Calculated properties

SbP, freestanding sheet, isotropic in-plane strain of +3% by r2SCAN+D3(BJ) (remark: doubtful) → ionization potential 4.7 eV
PtSnZr$_2$Se$_8$, freestanding sheet by DFT (LDA) → ionization potential 5.6 eV